Computed values

AlMe2Cl adsorbed on bare zinc-blende ZnS(110), coverage 0.82 per nm², intact
functional: ωB97M-V//r²SCAN+rVV10
remark: the same calculation in r2SCAN+rVV10 missed its lab check; counts from the monomer, though the vapour can be largely dimers
ΔE_ads (negative means binding): -1.61 eV

interstitial H in amorphous In-Ga-Zn oxide (In:Ga:Zn = 4:2:3)
functional: DD-PBE0
remark: a learned potential made the glass; not checked against measurements; some of its traps are shallow in r2SCAN, and may ionise in a larger cell
standard deviation σ across sites of the energy of H bound as O–H beside two trapped electrons with respect to hydridic H, both at charge -1: 0.37 eV

scission of surface-bound CCCCC into surface-bound CCCC and a carbon adatom on the Co/Si termination of CoSi(100)
functional: rev-vdW-DF2
remark: the saddle has no imaginary mode on a rigid slab; the barrier may be too low, as DFT didn't follow the whole path
C–C separation in the transition state of the bond undergoing scission: 2.45 Å
net Bader charge of the adsorbate at the transition state: -4.07 e
zero-point energy correction to the forward activation energy: -0.06 eV

the fourth intermediate in the aqueous cleavage of the Si-N bond of Si(NH2)2F-NHSiH3 (a cluster model of silicon nitride) by F⁻, 2 further explicit waters, etchant at 1 mol/L, associative path; at this point: adduct
functional: ωB97M-V/SMD//B3LYP-D4
Si(central)–N(leaving) Wiberg index: 0.39
intrinsic atomic orbital partial charge on the central silicon atom: 1.82 e
partial charge on the leaving nitrogen from intrinsic atomic orbital analysis: -0.96 e
WBI of the newly formed Si–O bond: 0.60

hydrogen interstitial (H_i) in a-In-Ga-Zn-O with In:Ga:Zn = 10:1:1, 177-atom sample no. 7
functional: DD-PBE0 + transition-state theory with r²SCAN prefactors
remark: a learned potential made the glass; the activation energy is too high, to judge by measurements
Arrhenius activation energy of the defect diffusivity (q = +1, 100–400 °C): 1.33 eV
log10 of the Arrhenius prefactor of the diffusivity in cm²/s for charge +1 between 100 and 400 °C: -0.4

SiH3/Si(100)-p(2×2), clean surface with buckled dimers, coverage 0.85 per nm², intact
functional: r²SCAN+rVV10
remark: at best metastable, as a reacted form is lower in r2SCAN+rVV10; some Bader basins are ill defined
net QTAIM charge of the adsorbate: 0.10 e

gas-phase reaction Mo(NtBu)2(OH)2 → Mo(NtBu)2(OH) + OH
functional: ωB97M-V//PBE0-D3(BJ)
remark: not checked against measurements
BDE at 298 K: 419.3 kJ mol⁻¹
ΔG_rxn at 298 K and 1 bar: 367 kJ mol⁻¹
ΔG_rxn at 500 K and 1 bar: 332 kJ mol⁻¹
ΔG_rxn at 700 K and 1 bar: 298 kJ mol⁻¹

a-SiO2 (4.1 OH/nm²), reaction O-H* + Ru(chd)(CO)3 → O-Ru(CO)3(chd·H)* (Ru(chd)(CO)3 = tricarbonyl(1,3-cyclohexadiene)ruthenium) at a full inhibitor layer of (dimethylamino)trimethylsilane (bound by SiMe3(NMe2) + H* → SiC3H9* + C2H7N; 2.8 per nm²), less one molecule per cell,, 1.45 nm² cell
functional: ωB97M-V//r²SCAN+rVV10
remark: not checked against measurements; one patch of a glass that a learned potential made; the slab has a lower form
TS energy relative to separated reactants: 1.17 eV
reaction barrier from the adsorbed state: 1.93 eV
change in transition-state energy on inhibition, inhibited minus uninhibited, most favourable site on each surface: 1.28 eV
energy of the adsorbed products relative to the separated reactants: -0.18 eV

AlN (amorphous), one Kr atom, at one cell's bottleneck, centred 0.98 Å from the nearest atom of the undisturbed glass, closest contact Kr to Al 2.46 Å
functional: r²SCAN+rVV10
remark: not checked against measurements; a learned potential made the glass; bonds of the glass change; a lower path may be missing
percolation barrier for permeation through the glass, measured from the free gas: 9.24 eV
diffusion energy barrier ΔE_diff (top of the easiest pathway through the glass, with the lowest-energy site as zero): 5.59 eV
zero-point energy correction to the permeation barrier: 0.02 eV

an isolated pair of neutral Sr and Bi atoms, lowest electronic state found, head-on collision, by centre-of-mass energy
functional: scalar-relativistic PBE0
remark: not checked against measurements; lacks spin-orbit coupling, which matters here
internuclear separation at closest approach for E = 1 eV: 2.399 Å
internuclear separation at closest approach for E = 3 eV: 2.203 Å
internuclear separation at closest approach for E = 10 eV: 1.915 Å
internuclear separation at closest approach for E = 30 eV: 1.612 Å
internuclear separation at closest approach for E = 100 eV: 1.279 Å

decomposition of surface-bound SiI(CH3)2 to surface-bound Si(CH3)2 and iodine adatom on Cu(111)
functional: harmonic transition-state theory on r²SCAN+rVV10//rev-vdW-DF2
remark: the same calculation in rev-vdW-DF2 missed its lab check on barriers
log10 of the site-normalized backward rate constant in s⁻¹ at unit coverages, 300 °C: 11.1

wurtzite-phase ZnO in which selenium occupies 4.17% of the anion positions, stress-free, Zn48O46Se2 cell
functional: DFT (r2SCAN)
remark: the same calculation in r2SCAN+rVV10 missed its lab check
basal-plane high-frequency permittivity ε∞,11, 3 ∥ c: 4.49
high-frequency relative permittivity ε∞ along c: 4.63

the reaction tmm* → CH2C(CH)CH2* + H* on Si-terminated tetragonal WSi2(112), tmm: trimethylenemethane
functional: rev-vdW-DF2
remark: not checked against measurements
ΔEr (each adsorbed species calculated separately): 0.12 eV

a-InGaZnO (In:Ga:Zn = 5:1:3), O atom (of a hydroxyl; neighbours In at 2.09 Å (which has 6 O), In at 2.15 Å (6 O); H at 1.002 Å; 1.0 Å from the defect) at interstitial H (charge +1; as a hydroxyl; nearest metals In at 2.5 Å, In at 2.5 Å, In at 3.0 Å, In at 3.0 Å and In at 3.0 Å)
functional: HSE06 ΔSCF on r²SCAN geometries
remark: a learned potential made the glass; without the cell's charged background, about 0.2 eV higher per unit of positive charge
O 1s chemical shift in binding energy, referenced to the average of all O sites in the defect-free film: 0.78 eV

the reaction Ru(CH3)Cl(CO)3* + H* → RuCl(CO)3* + CH4* on Al-terminated RuAl(100)
functional: optB88-vdW//rev-vdW-DF2
remark: the same calculation in rev-vdW-DF2 missed its lab check
energy barrier measured from the isolated adsorbed reactants: 1.05 eV

the gas-phase dissociation NbO(OMe) → NbO + OCH3
functional: r²SCAN-D4//ωB97X-D3(BJ)
remark: not checked against measurements
bond strength (BDE, 0 K): 4.08 eV

vapor-phase conversion of RhCl(CO)2 into Rh(C2H5)ClI(CO)2 via CH3CH2I oxidative addition
functional: r²SCAN-D4//ωB97X-D3(BJ)
remark: the same calculation in ωB97M-V missed its lab check on activation energies; backside and radical paths weren't searched
Δ‡H at 298 K (singlet PES, referenced to separated reactants): -11.4 kJ mol⁻¹

polar orthorhombic (Pca2_1) ZrO2, Si on 6.25% of cation sites, uncompensated O vacancies on 3.12% of O sites, stress-free, one quasi-random Zr30Si2O62 cell
functional: r²SCAN+rVV10
remark: not checked against measurements
unit-cell parameter a: 5.266 Å
b lattice parameter: 5.040 Å
unit-cell parameter c: 5.050 Å

the aqueous cleavage of the Ti-O bond of Ti(OH)2F-OTi(OH)3 (a cluster model of TiO2) by H2O2 (keeping its O-O bond), 3 further explicit waters, etchant at 1 mol/L, a path on which the metal first binds the new group
functional: ωB97M-V/SMD//B3LYP-D4
remark: this method missed its lab check; the metal has fewer neighbors than in many solids, so may react far more easily than its film; the metal may hold too few waters; ωB97M-V's barriers on metals are below measured ones; forms with a further bridge, which can be much lower, were left out
effective activation Gibbs energy at 25 °C (maximum rise above the lowest preceding minimum, reactants included): 41.9 kJ mol⁻¹
common logarithm of the transition-state theory (TST) rate per bond per second in 1 molar etchant at 25 °C: 5.4

gas-phase protolysis CoCp(CO)2 + HI → CoI(CO)2 + CpH
functional: PW6B95-D3(BJ)//ωB97X-D3(BJ)
remark: the same calculation in ωB97M-V missed its lab check on activation energies
Δ‡H at 298 K (singlet PES, referenced to separated reactants): 84.6 kJ mol⁻¹

amorphous In-Ga-Zn oxide (In:Ga:Zn = 1:3:6), metal with a share of the trapped electrons at an O vacancy holding one H (charge -1; with two electrons trapped on metals)
functional: r²SCAN ΔSCF
remark: not checked against measurements; a learned potential made the glass; some sites may ionize in a larger cell; some sites aren't minima in HSE06; some sites include a lasting rearrangement of the glass; most sites are probably less stable than at charge +1
site-to-site variation (1σ) in the Ga 2p core-level shift across the 7 sites where the atom in question is Ga: 0.20 eV

aqueous cleavage of the Si-O bond of Si(OSi(OH)3)F2-OSi(OH)3 (a cluster model of SiO2) by F⁻, 3 further explicit waters, etchant at 1 mol/L, associative path
functional: ωB97M-V/SMD//B3LYP-D4
remark: this method missed its lab check
electronic energy change on forming the reactant complex from the isolated reactants: -87.5 kJ mol⁻¹
electronic energy change from the separated reactants to the first transition state (forming the Si-F bond): -79.3 kJ mol⁻¹
relative electronic energy of the first intermediate (adduct, separated reactants = 0): -104.3 kJ mol⁻¹
electronic energy at the second saddle point (forming Si···O bond) with the separated reactants taken as zero: -78.0 kJ mol⁻¹
Eel(INT2, adduct) − Eel(separated reactants): -89.2 kJ mol⁻¹
ΔEel for separated reactants → TS3 (2 H transferred): -50.3 kJ mol⁻¹

the gas-phase dissociation Si(O)H(OH) → Si(O)H + OH
functional: B2GP-PLYP-D3(BJ)//ωB97X-D3(BJ)
remark: not checked against measurements
bond strength (BDE, 0 K): 5.37 eV

a-InGaZnO (In:Ga:Zn = 3:1:1), Zn atom (neighbours O at 1.89, 1.93, 2.05 and 2.19 Å; nearest metal In at 3.12 Å; 2.07 Å from the defect) at an O vacancy (charge +2; the missing O was bonded to 2 In, 1 Ga and 1 Zn; nearest metals Zn at 2.1 Å, In at 2.4 Å, Ga at 2.5 Å, In at 2.7 Å and Zn at 3.3 Å)
functional: HSE06 on r²SCAN geometries
remark: such values missed their lab check; a learned potential made the glass; includes a lasting rearrangement of the glass; the sign means little, as η is near 1
C_Q(⁶⁷Zn): 40.9 MHz
EFG tensor asymmetry: 0.91